First-principles data

C2H4* on Mo(111) / rev-vdW-DF2 / shortest bond from adsorbate C to surface Mo 2.30 Å / longest C-H bond length within the adsorbate 1.13 Å / C-C bond length within the adsorbate 1.49 Å